First-principles data

Task: estimate the HSE06 hybrid DFT result for missing O atom with 2 H atoms added, near the boundary of amorphous HfO2 on amorphous InGaZn4O7 (a-InGaZn4O7 side of interface 1, d = 2.7 Å) (remark: one site in one model; includes a wider rearrangement of the stack; a lower structure may be missing; the passivant doesn't stay bonded at the defect; binding against interstitial H probably comes from the glass's unlike sites, not an attraction; not checked against measurements).
Answer: binding energy (positive if bound) relative to 2 separate atoms of interstitial H 5.8 Å into the amorphous InGaZn4O7 (Fermi level at mid-gap of amorphous InGaZn4O7) 0.98 eV